Within r²SCAN+SOC, Sn substituting for In (site 2 of 5) in Sr2MgIn7 (space group P-4m2) (1 in 28) is found to have a substitution energy E_sub of 0.37 eV.

Within r²SCAN+D3(BJ), a neutral chlorine monovacancy in Cl2La2Pb (space group P-3m1) (30-atom cell) is found to have a total spin magnetic moment of the cell of 1 Bohr magnetons and a maximum local spin moment of 0.064 Bohr magnetons.

MgSc5SnZr (space group Amm2) was studied in HISS, where its computed VBM–CBM gap equals 0.00 eV.

the (110) Fe5Sn surface (space group C2/m) (14.2 Å film) was studied in HSE12s, where its magnetization M equals 2.50 Bohr magnetons per atom.

Within HSEsol, the (110) MoPt3 surface (space group Pmmm) (9.0 Å film) is found to have a near-Fermi-level density of states (DOS, window half-width ≈ 0.2 eV) of 0.646 states/eV per atom.

Within HSE06, Ba8BrClI2N4 (space group P2/m) (remark: doubtful) is found to have an electron effective mass of 0.55 m₀.

I substituting for S (site 2 of 3) in AgCu2PS4 (space group Pmn21) (1 in 16) was studied in PBEsol (remark: doubtful), where its computed max. energy gap near E_F equals 0.271 eV.

the (11-20) NdSe2Tl surface (space group R-3m) (4.2 Å film) was studied in PBEsol (remark: not the ground state), where its mean nearest-neighbor separation equals 2.841 Å, its vertical distance between the film's topmost and bottommost nuclei equals 2.114 Å and its minimum nearest-neighbour distance equals 2.776 Å.

Within r²SCAN+rVV10, the (10-10) C14 Cr2Ti surface (12.5 Å film) is found to have a computed VBM–CBM gap of 0.00 eV.

the (100) AgF6V surface (space group C2/m) (7.8 Å film) was studied in PBEsol, where its electron affinity (EA) equals 6.47 eV.

Within rVV10, an arsenic substitutional on sulfur (site 2 of 3) in S3SeSi2 (space group Cm) (1 in 24) is found to have a total spin magnetic moment of the cell of 1 Bohr magnetons and a maximum local spin moment of 0.337 Bohr magnetons.

Within r2SCAN, the (11-20) BrEu2H3 surface (space group P-3m1) (5.9 Å film) (remark: doubtful: it includes the strain energy of another functional's geometry) is found to have a surface energy per unit area of 0.63 J/m2.